Simulation summary

crystal; space group; case; method; theoretical min. direct gap [eV]
Ag2SiO3; P212121, no. 19; +0.8% strain applied along the [010] axis; r²SCANh; 1.794
MgC2; P42/mnm; +0.8% biaxial strain in the (001) plane; r2SCAN; 3.262
CdB2O4; I4/m, no. 87; -3.6% strain applied along the [001] axis; GW (G0W0@r²SCAN); 5.825
CdHgZn3Se5; Imm2; -; r2SCAN; 0.925